Computed values

AlN(0001) with 75% OH and 25% H2O on the top-layer Al sites, Cl atom (bonded to Al; accepting an H bond from O; one of 3 alike) of intact adsorbed AlCl3, at a coverage of 1.00/nm²
functional: HSE06 ΔSCF on r2SCAN+rVV10 geometries
remark: not checked against measurements; the slab has an unscreened polarization field; the surface is metastable, as it has a lower form; a bond of the surface opens
Cl 2p3/2 XPS chemical shift referenced to the Cl atom bonded to Al in the free AlCl3 molecule: -3.84 eV

reaction TiCpCl3* → TiCpCl2* + Cl* on Si-terminated C54-TiSi2(111) precovered with 17.6 Ti per nm², slab cell with a surface area of 1.36 nm²
functional: RPBE//rev-vdW-DF2
remark: the program warned about an electronic state; an adsorbed state may be short-lived; it may split as it lands
activation energy from the adsorbed reactant: 0.21 eV

bixbyite-structured Y2O3 (111) surface without adsorbates, etch step (*Cl)2(*O)2(*OH)3YCl → the surface without it + YCl3(g) (YCl3 leaving; once the site has reacted with 3 HCl), A_cell = 1.94 nm²
functional: rev-vdW-DF2//r2SCAN+rVV10
remark: not checked against measurements
ΔE_r (final state: separated products): 5.06 eV
E_des of the gaseous product: 3.63 eV

the reaction NiCp2* → Ni(Cp)* + (Cp)* on Ni(111)
functional: harmonic transition-state theory on r2SCAN+rVV10//rev-vdW-DF2
remark: the same calculation in rev-vdW-DF2 missed its lab check on barriers; the path may rise further; only an estimate, as no saddle converged
log10 k_fwd (s⁻¹) at 200 °C: 7.4
log10 k_fwd (s⁻¹) at 300 °C: 8.1
log10 k_fwd (s⁻¹) at 400 °C: 8.7
log10 of the site-normalized backward rate constant in s⁻¹ at unit coverages, 300 °C: -6.9
log10 γ at 300 °C, γ = reaction probability per gas-surface collision: 0.0

hexagonal Ti2AlC in P63/mmc, no. 194, vacancy-mediated migration of In, substituting for Al, as a complex with a vacant Al site
functional: PBEsol on r2SCAN geometries
remark: not checked against measurements
vacancy–solute binding energy, positive for attraction: 0.11 eV

gaseous TeF2, name: tellurium difluoride
functional: binary-encounter-Bethe (BEB) theory on G0W0 levels//ωB97X-D3(BJ)
remark: not checked against measurements
total electron impact ionisation cross-section at 10 eV: 0.170 Å²
total electron impact ionisation cross-section at 12 eV: 0.554 Å²
total electron impact ionisation cross-section at 15 eV: 1.07 Å²
total electron impact ionisation cross-section at 20 eV: 2.36 Å²
total electron impact ionisation cross-section at 30 eV: 4.38 Å²
total electron impact ionisation cross-section at 50 eV: 6.17 Å²

4H-SiC(0001), with one H on each top Si atom, after adsorbing 6.1 HF per nm², 0.98 nm² cell
functional: r2SCAN+rVV10
remark: a rebuilt layer, which a real surface needn't reach; on the hexagonally stacked one of this polytype's two terraces
pre-modification mean Bader charge, lifted surface Si bonded to 2 added F: 2.87 e
mean Bader charge after the modification, lifted surface Si bonded to 2 F of the added atoms: 3.13 e
mean d(Si–C) of intact back bonds before modification (lifted surface Si bearing 2 added F): 1.879 Å
mean bond length after surface treatment for the retained back bonds to carbon of a lifted surface silicon atom binding 2 added F: 1.857 Å

quartz (SiO2) in P3221, no. 154, C replacing Si neighboring interstitial K (C_Si–K_i), charge 0, spin 1/2, about C1 symmetry, nucleus: Si with 4 O at 1.60 to 1.62 Å, 2.86 Å from the atom with the most spin
functional: r2SCAN on HSE06 geometries
remark: the isotropic part lacks core polarization
Fermi-contact hyperfine coupling a for silicon-29: -43.7 MHz
axial spin-dipolar term b of the ²⁹Si A-tensor (A∥ = a_iso + 2b): -3.30 MHz

rutile GeO2, Os replacing Ge (Os_Ge), overall spin moment 0 μB when the defect charge is +2, 1 μB when it is +1
functional: DD-r2SCAN
remark: a lower electronic state was found
offset ΔQ of the potential energy curve minima for charge states +2 and +1: 0.94 amu^½ Å
largest shift in atomic position between the relaxed +2 and +1 charge states: 0.06 Å

non-crystalline Ga-Zn oxide of metal composition Ga:Zn = 2:1, O atom (of a hydroxyl; neighbours Zn at 1.98 Å (which has 4 O), Ga at 2.03 Å (5 O); H at 0.968 Å; 0.97 Å from the defect) at interstitial H (charge +1; as a hydroxyl; nearest metals Zn at 2.3 Å, Ga at 2.4 Å, Zn at 2.8 Å, Ga at 3.0 Å and Ga at 3.1 Å)
functional: r2SCAN meta-GGA
remark: such values missed their lab check; a learned potential made the glass
¹⁷O quadrupole coupling C_Q (eQV_zz/h): -6.02 MHz
EFG asymmetry parameter η: 0.45

gas-phase protonolysis Ta(N(CH3)2)5 + HI → Ta(N(CH3)2)4I + HN(CH3)2
functional: ωB97X-D3(BJ)
length of the reacting Ta–N bond in the first reactant: 2.02 Å
Mayer bond order of the first reactant's reacting tantalum–nitrogen bond: 1.10
atomic charge of Ta in the first reactant from Hirshfeld population analysis: 0.73 e
length of the hydrogen–iodine bond that reacts in the second reactant: 1.61 Å
Mayer bond order of the second reactant's reacting hydrogen–iodine bond: 0.99

non-crystalline Ga-Zn oxide of metal composition Ga:Zn = 1:1, O atom (neighbours Ga at 1.81 Å (which has 4 O), Zn at 1.85 Å (4 O), Zn at 1.91 Å (4 O)), quenched sample no. 8, free of defects
functional: LAK ΔSCF on r2SCAN geometries
remark: not checked against measurements; a learned potential made the glass
O 1s chemical shift in binding energy, referenced to the average of all O sites in the defect-free film: -0.31 eV